Calculated properties

We ran Tersoff (force field) on ordered Ge0.3Si0.7 (No. 8) (+2% biaxial strain in the (100) plane) and found that its elastic strain energy is 9.404 meV atom⁻¹ and its mean in-plane stress (negative in compression) is 3.540 GPa. We ran PET-OMat-S (machine-learned potential) on FeSi-type RuSi (P213) and found that its mean atomic volume is 13 Å³ per atom. We ran GGA-PBE on ordered CdSe0.5Te0.5 (No. 156) (+0.75% biaxial strain in the (0001) plane) and found that its computed bandgap is 0.2 eV. When NiCo4Si10 (No. 71) is calculated with GFN1-xTB (tight binding) (remark: without LO-TO splitting), the highest-frequency Γ mode without LO–TO splitting is 385 cm⁻¹.